alpha-quartz SiO2 (space group P3221), vacancy of Si, charge -1, spin 1/2, about C1 symmetry, nucleus: Si with 4 O at 1.61 to 1.64 Å, 1.64 Å from the atom with the most spin
functional: HSE06 hybrid DFT
remark: this charge is never the stable one; the isotropic part lacks core polarization
²⁹Si HFC A_xx (principal value of smallest magnitude): 37.7 MHz
intermediate-magnitude principal value of the ²⁹Si hyperfine tensor: 40.3 MHz
²⁹Si A-tensor eigenvalue of greatest magnitude: 42.0 MHz

HfO2 (space group #29), Si_Hf defect, charge +1, spin 1/2, about C1 symmetry, nucleus: Si with 6 O at 1.78 to 1.87 Å, part of the defect, 1.78 Å from the atom with the most spin
functional: HSE06 hybrid DFT
remark: the electron may be partly the host's own; the isotropic part lacks core polarization
²⁹Si HFC A_xx (principal value of smallest magnitude): 31.0 MHz
intermediate-magnitude principal value of the ²⁹Si hyperfine tensor: 32.4 MHz
²⁹Si A-tensor eigenvalue of greatest magnitude: 33.2 MHz

Si, Zn_Si defect, charge 0, spin 1, about C3v symmetry, nucleus: Si with 4 Si at 2.35 to 2.37 Å, 3.84 Å from the atom with the most spin, mean of 6 alike
functional: HSE06 hybrid DFT
remark: the ground state is unsure; sensitive to the k-mesh; the isotropic part lacks core polarization
²⁹Si HFC A_xx (principal value of smallest magnitude): 0.50 MHz
intermediate-magnitude principal value of the ²⁹Si hyperfine tensor: 1.00 MHz
²⁹Si A-tensor eigenvalue of greatest magnitude: -6.10 MHz

4H-CSi, V_Si–F_C center, 4H polytype, charge +1, spin 1, on the hexagonal site of Si and the quasi-cubic site of C, about Cs symmetry, nucleus: Si with 4 C at 1.83 to 1.90 Å, 1.83 Å from the atom with the most spin, mean of 2 alike, the higher in isotropic coupling's size of 2 such
functional: HSE06 hybrid DFT
remark: the isotropic part lacks core polarization
²⁹Si HFC A_xx (principal value of smallest magnitude): 10.3 MHz
intermediate-magnitude principal value of the ²⁹Si hyperfine tensor: 11.4 MHz
²⁹Si A-tensor eigenvalue of greatest magnitude: 12.1 MHz

zinc-blende SiGe (space group F-43m), interstitial B, an ordered alloy, charge 0, spin 1/2, about Cs symmetry, nucleus: Si with 1 B at 1.95 Å and 3 Ge at 2.38 to 2.45 Å, 3.31 Å from the atom with the most spin
functional: HSE06 hybrid DFT
remark: this charge is never the stable one; the isotropic part lacks core polarization
²⁹Si HFC A_xx (principal value of smallest magnitude): -68.7 MHz
intermediate-magnitude principal value of the ²⁹Si hyperfine tensor: -69.5 MHz
²⁹Si A-tensor eigenvalue of greatest magnitude: -75.3 MHz

β-N4Si3, V_N defect, charge -2, spin 1/2, on the N site with 3 Si at a mean 1.74 Å, about Cs symmetry, nucleus: Si with 3 N at 1.79 to 1.82 Å and 1 Si at 2.47 Å, 2.47 Å from the atom with the most spin, mean of 2 alike
functional: HSE06 hybrid DFT
remark: the isotropic part lacks core polarization
²⁹Si HFC A_xx (principal value of smallest magnitude): -63.4 MHz
intermediate-magnitude principal value of the ²⁹Si hyperfine tensor: -69.7 MHz
²⁹Si A-tensor eigenvalue of greatest magnitude: -114 MHz

N2OSi2 (space group #36), V_N–Al_Si center, charge +1, spin 1/2, about C1 symmetry, nucleus: Si with 1 O at 1.59 Å and 2 N at 1.69 Å, 3.12 Å from the atom with the most spin
functional: HSE06 hybrid DFT
remark: this charge is never the stable one; not fully relaxed; the isotropic part lacks core polarization
²⁹Si HFC A_xx (principal value of smallest magnitude): -121 MHz
intermediate-magnitude principal value of the ²⁹Si hyperfine tensor: -122 MHz
²⁹Si A-tensor eigenvalue of greatest magnitude: -180 MHz